Computed values

Crystal  Symmetry  System  Method  Result
β-MoB  Cmcm  +1% biaxial strain in the (010) plane, other dimensions held  DFT (LDA)  density of states within about 0.2 eV of the Fermi level 0.449 states/eV per atom; mean Fermi velocity 5.839 10⁵ m/s; energy relative to the unstrained cell 4.631 meV/atom; mean in-plane stress, positive in tension 7.516 GPa
intermetallic V₂Al₃  C2/m, monoclinic  uniaxial strain ε = +1% along [001]  DFT (r2SCAN)  density of states within about 0.2 eV of the Fermi level 0.345 states/eV per atom; energy relative to the unstrained cell 0.759 meV/atom; uniaxial stress, positive in tension 1.752 GPa
chromium iridium selenide (CrIrSe)  Cmcm, orthorhombic  -  r2SCAN+rVV10  density of states within about 0.2 eV of the Fermi level 0.403 states/eV per atom
TaAu  P4/mmm  -  r2SCAN+SOC  density of states within about 0.2 eV of the Fermi level 0.620 states/eV per atom